Computed values

Calculations on the reactant complex of the gas-phase reaction MoH2Cp2 + Si(OOH)(OSiH3)3 → MoH(OOSi(OSiH3)3)Cp2 + H2 (singlet; second reactant: a molecular model of a hydroperoxide; surface modeled: silica) with PBE0-D3(BJ)//ωB97X-D3(BJ) (remark: not checked against measurements) yield a H(298 K) − ΣH(free reactants, 298 K) of -56.6 kJ mol⁻¹.
With PW6B95-D3(BJ)//ωB97X-D3(BJ), we obtain for the product adduct in the gas-phase ligand-exchange reaction of SiHF₃ with AlH₃ to give SiH₂F₂ and AlH₂F (spin-zero state) (remark: not checked against measurements) a H(298 K) − ΣH(free reactants, 298 K) of -82.8 kJ mol⁻¹.
With PBE0-D3(BJ)//ωB97X-D3(BJ), we obtain for the entrance-channel complex of the gas-phase VCl₄ + CH₃OH → V(CH₃O)Cl₃ + HCl protolysis (S = 1/2) (remark: not checked against measurements) a H(298 K) − ΣH(free reactants, 298 K) of -43.8 kJ mol⁻¹.
With PBE0-D3(BJ)//ωB97X-D3(BJ), we obtain for the product complex of the gas-phase ligand exchange Mo(CH2CHCH2)Cp(CO)2 + SiCl4 → MoCpCl(CO)2 + SiCl3CH2CHCH2 (spin-zero state) (remark: not checked against measurements) a H(298 K) − ΣH(free reactants, 298 K) of -1.3 kJ mol⁻¹.